Calculated properties

## zinc blende Ge₀.₅Si₀.₅, substitutional Ni on the Ge site, ordered host, defect in charge state 0
GGA-PBEsol results
remark: rough, as its electronic state depends on the k-points; the force constants are rough
stretching force constant between nickel and each of its 4 nearest silicon atoms: 7.3 eV/Å²